First-principles data

Formula; Symmetry; Case; measured; Functional; Result
CoFe; Cmmm, no. 65; -; CoFe (wairauite, Pm-3m): density 8.2 g/cm³; GGA-PBE; "lattice constant a 2.824 Å; lattice constant b 4.043 Å; lattice constant c 3.998 Å; density 8.353 g/cm³; mean distance to the nearest neighbour 2.447 Å; shortest distance between two atoms 2.447 Å"
As3In4P; Amm2, no. 38; tin atom occupying an arsenic lattice site (site 2 of 2), 8.33% Sn-doped; -; GGA-PBEsol; "lattice constant a 4.291 Å; lattice constant b 8.527 Å; lattice constant c 12.21 Å; mean distance from the doped site to its 4 nearest neighbours 2.748 Å; change in volume per atom 1.404 %"